Relaxed structures from a DFT study of the gas-phase abstraction Hf(N(CH3)2)3Cp + H → Hf(CH3NCH2)(N(CH3)2)2Cp + H2

They can include metastable forms and fragments. Learned potentials proposed many of the starting structures.

The reactants' complex (11 C, 24 H, 1 Hf and 3 N atoms, doublet), relaxed in ωB97X-D3(BJ):
39
pbc="F F F"
Hf -0.382 0.094 0.048
C 2.574 0.372 1.002
H 3.549 0.031 0.595
H 2.374 1.374 0.594
H 2.71 0.482 2.1
N 1.502 -0.545 0.676
C 1.767 -1.854 1.239
H 0.947 -2.549 1.008
H 1.876 -1.819 2.344
H 2.708 -2.287 0.841
C 0.321 2.86 -1.691
H 0.068 2.916 -2.765
H -0.541 3.217 -1.116
H 1.171 3.546 -1.512
N 0.693 1.517 -1.298
C 1.719 0.979 -2.174
H 2.601 1.646 -2.17
H 2.037 -0.012 -1.822
H 1.362 0.902 -3.216
C -2.202 -2.63 0.131
H -1.818 -3.618 0.458
H -2.953 -2.823 -0.661
H -2.727 -2.182 0.987
N -1.137 -1.776 -0.334
C -0.435 -2.374 -1.456
H -1.107 -2.562 -2.316
H 0.045 -3.334 -1.179
H 0.37 -1.711 -1.82
C -1.743 0.128 2.144
H -1.843 -0.812 2.687
C -2.614 0.611 1.133
H -3.5 0.105 0.75
C -2.106 1.848 0.673
H -2.548 2.463 -0.111
C -0.922 2.135 1.405
H -0.286 3.012 1.285
C -0.702 1.075 2.318
H 0.134 0.989 3.012
H -0.961 0.587 -1.792
